Calculated properties

Compound	System	Method	Remark	Energy of adsorption, negative when adsorption is favorable [eV]
trifluoroacetylacetone (enol) adsorbed on Si(100)-(2×1), with one OH and one H on each dimer, and every OH on the same side of the row	coverage 0.85 per nm², intact	HSE06-D3//r²SCAN+rVV10	not checked against measurements; at best metastable, as a reacted form is lower in r2SCAN+rVV10	-0.64
AlEt2Cl adsorbed on α-cristobalite SiO2(101) with 4.9 single silanols per nm²	molecular adsorption, coverage 0.61 nm⁻²	RPBE-D3//r²SCAN+rVV10	the same calculation in r2SCAN+rVV10 missed its lab check; counts from the monomer, though the vapour can be largely dimers	-1.23
B2H6 adsorbate on monoclinic HfO2(001) bearing 7.6 bridging F per nm² from fluorination	molecular adsorption, coverage 0.95 nm⁻²	HSE06-D3//r²SCAN+rVV10	not checked against measurements; one of several forms of this termination; the surface is metastable, as it has a lower form; at best metastable, as a reacted form is lower in r2SCAN+rVV10	-0.57
COS adsorbed on Ru(0001), with a quarter layer of O in hcp hollows (2×2)	coverage 0.99 per nm², intact	vdW-DF2	not checked against measurements; partly dissociated, with a bond stretched by over 18%; at best metastable, as a reacted form is lower in r2SCAN+rVV10	-0.51
MeCHO adsorbed on β-Si3N4(0001) with 6.0 F and 6.0 NH per nm²	molecular adsorption, coverage 0.67 nm⁻²	HSE06-D3//r²SCAN+rVV10	not checked against measurements	-0.48
CH2 adsorbed on the amorphous Al2O3 surface carrying 7.2 OH per square nanometre	molecular adsorption, coverage 0.90 nm⁻²	RPBE-D3//r²SCAN+rVV10	not checked against measurements; one small patch, and a learned potential made the glass; the surface is metastable, as it has a lower form; at best metastable, as a reacted form is lower in r2SCAN+rVV10; a bond of the surface opens	-2.48